According to RPBE//rev-vdW-DF2, (CH3)3CN-precovered Mo(110) (2.9 (CH3)3CN per nm²) with adsorbed HCO (simulation cell of 1.75 nm² in the surface plane) (remark: the same calculation in rev-vdW-DF2 missed its lab check on clean surfaces; the clean surface's cell may differ in width) has a change in E_ads with respect to the pristine surface (positive = less strongly bound) of 0.54 eV.
At the optB88-vdW//rev-vdW-DF2 level, SiH3SiHSiH3 adsorbed on Si-terminated tetragonal MoSi2(112) precovered with 3.6 (Cp) per nm² (simulation cell of 1.65 nm² in the surface plane) (remark: the same calculation in rev-vdW-DF2 missed its lab check on clean surfaces; the layer rearranges into a higher form than its reference, and a lower one may exist; the search may have missed a lower arrangement of the layer; the clean surface's cell may differ in width) shows a change in E_ads with respect to the pristine surface (positive = less strongly bound) of 1.27 eV.
According to RPBE//rev-vdW-DF2, NH2 on Rh(211) precovered with C5HF6O2 (hfac) at 1.7 per nm² (1.78 nm² cell, hfac: hexafluoroacetylacetonate) (remark: the same calculation in rev-vdW-DF2 missed its lab check on clean surfaces; the layer has a lower arrangement that the search missed; the search may have missed a lower arrangement of the layer; the clean surface's cell may differ in width) has a change in E_ads with respect to the pristine surface (positive = less strongly bound) of -0.07 eV.
According to optB88-vdW//rev-vdW-DF2, Ni(CH2CHCH2)2 on Al/Ni-terminated NiAl(110) in the presence of preadsorbed CH3 (6.4 × 10¹⁴ cm⁻²) (simulation cell of 0.94 nm² in the surface plane) (remark: the same calculation in rev-vdW-DF2 missed its lab check on clean surfaces; it binds differently on the clean surface) has a change in E_ads with respect to the pristine surface (positive = less strongly bound) of 0.20 eV.
At the r2SCAN+rVV10//rev-vdW-DF2 level, Co(EtCp)2 adsorbed on Si-terminated CoSi2(111) precovered with 8.1 H per nm² (simulation cell of 1.49 nm² in the surface plane) (remark: the same calculation in rev-vdW-DF2 missed its lab check on clean surfaces; includes a transfer of charge that depends on the cell, and is probably overstated; the layer has a lower arrangement that the search missed; it binds differently on the clean surface) shows a change in E_ads with respect to the pristine surface (positive = less strongly bound) of 0.59 eV.
According to rev-vdW-DF2, Ru(CH2CHCH2)2(cod) adsorbed on Ru(0001) precovered with 7.5 O per nm² (1.59 nm² cell, cod: 1,5-cyclooctadiene) (remark: this method missed its lab check on clean surfaces; it may split as it lands) has a change in E_ads with respect to the pristine surface (positive = less strongly bound) of -0.03 eV.
At the optB88-vdW//rev-vdW-DF2 level, Zn(C2H5)2 adsorbed on Ir(111) precovered with 4.8 C2H5 per nm² (1.03 nm² cell) (remark: the same calculation in rev-vdW-DF2 missed its lab check on clean surfaces; it may split as it lands; an adsorbed state may be short-lived) shows a change in E_ads with respect to the pristine surface (positive = less strongly bound) of 1.07 eV.
According to r2SCAN+rVV10//rev-vdW-DF2, adsorbed SiH3SiH2SiH2 on the Co/Si-terminated (100) surface of CoSi at a cyclopentadienyl precoverage of 1.9 nm⁻² (simulation cell of 1.56 nm² in the surface plane) (remark: the same calculation in rev-vdW-DF2 missed its lab check on clean surfaces; an adsorbate has partly split; an adsorbed state may be short-lived; the clean surface was searched harder than the layer; the slab's lower magnetic state isn't used; the clean surface's cell may differ in width) has a change in E_ads with respect to the pristine surface (positive = less strongly bound) of 0.28 eV.
At the rev-vdW-DF2 level, SiH2I2 on Si-terminated Mo3Si(110) with 3.0 preadsorbed CO per nm² (simulation cell of 1.35 nm² in the surface plane) (remark: this method missed its lab check on clean surfaces; it may split as it lands; an adsorbed state may be short-lived) shows a change in E_ads with respect to the pristine surface (positive = less strongly bound) of 0.07 eV.
According to rev-vdW-DF2, AlH3(N(CH3)3) adsorbed on Al-terminated RuAl(100) precovered with 1.9 dmbd per nm² (1.61 nm² cell, dmbd: 2,3-dimethylbutadiene) (remark: this method missed its lab check on clean surfaces; the clean surface's cell may differ in width) has a change in E_ads with respect to the pristine surface (positive = less strongly bound) of 0.07 eV.
At the r2SCAN+rVV10//rev-vdW-DF2 level, Si2H6 adsorbed on Si-terminated TaSi2(10-12) precovered with 3.9 N(CH3)2 per nm² (1.53 nm² cell) (remark: the same calculation in rev-vdW-DF2 missed its lab check on clean surfaces; an adsorbed state may be short-lived; an adsorbate has partly split; it may split as it lands; it binds differently on the clean surface) shows a change in E_ads with respect to the pristine surface (positive = less strongly bound) of 1.25 eV.
At the RPBE//rev-vdW-DF2 level, atomic H adsorbed on Ni/Si-terminated NiSi(111) precovered with 1.9 (EtCp) per nm² (simulation cell of 1.54 nm² in the surface plane) (remark: the same calculation in rev-vdW-DF2 missed its lab check on clean surfaces; the clean surface's cell may differ in width) shows a change in E_ads with respect to the pristine surface (positive = less strongly bound) of -0.03 eV.
At the RPBE//rev-vdW-DF2 level, SiH4 on Si-terminated NbSi2(10-12) with 7.8 preadsorbed CH3O per nm² (simulation cell of 1.53 nm² in the surface plane) (remark: the same calculation in rev-vdW-DF2 missed its lab check on clean surfaces; the surface itself rearranges; an adsorbed state may be short-lived; it may split as it lands; it binds differently on the clean surface) shows a change in E_ads with respect to the pristine surface (positive = less strongly bound) of 0.31 eV.
At the r2SCAN+rVV10//rev-vdW-DF2 level, adsorbed SiH2Cl on the Si-terminated (111) surface of C54-phase TiSi2 at a C6H6 precoverage of 1.7 nm⁻² (simulation cell of 1.82 nm² in the surface plane) (remark: the same calculation in rev-vdW-DF2 missed its lab check on clean surfaces; the clean surface's cell may differ in width) shows a change in E_ads with respect to the pristine surface (positive = less strongly bound) of -0.20 eV.
At the rev-vdW-DF2 level, the SiH3N(CH3)2 adsorbate on a tetragonal WSi2(112) slab with Si termination and a pre-existing Cl adlayer of 8.0 atoms nm⁻² (simulation cell of 1.24 nm² in the surface plane) (remark: this method missed its lab check on clean surfaces; the surface itself rearranges; the layer has a lower arrangement that the search missed; may include a further rebuilding of the surface; it binds differently on the clean surface) shows a change in E_ads with respect to the pristine surface (positive = less strongly bound) of 0.89 eV.
At the optB88-vdW//rev-vdW-DF2 level, ScBr3 on Al/Sc-terminated Al3Sc(111) in the presence of preadsorbed CH3 (8.6 × 10¹⁴ cm⁻²) (simulation cell of 1.16 nm² in the surface plane) (remark: the same calculation in rev-vdW-DF2 missed its lab check on clean surfaces; the layer rearranges into a higher form than its reference, and a lower one may exist; it binds differently on the clean surface) shows a change in E_ads with respect to the pristine surface (positive = less strongly bound) of 1.50 eV.
At the rev-vdW-DF2 level, PtCl2(CO)2 adsorbed on Si-terminated PtSi(011) (axes b < a < c) precovered with 15.8 Si per nm² (1.58 nm² cell) (remark: this method missed its lab check on clean surfaces; the surface itself rearranges; an adsorbed state may be short-lived; a pose with a barely broken bond is lower; it may split as it lands; the search may have missed a lower arrangement of the layer; the clean surface was searched harder than the layer) shows a change in E_ads with respect to the pristine surface (positive = less strongly bound) of 0.28 eV.